DFT results

formula & space group & system & theory & Seebeck coefficient (1e+18 cm⁻³ doping, 600 K) [μV/K] & Seebeck coefficient (1e+19 cm⁻³ doping, 600 K) [μV/K] & Seebeck coefficient (1e+20 cm⁻³ doping, 600 K) [μV/K] & Seebeck coefficient (1e+21 cm⁻³ doping, 600 K) [μV/K] \\
\hline
CuGeNO & Pmc2$_1$, No. 26 & free carriers (electrons) & HSE06 + SOC & -500 & -305 & -134 & -70 \\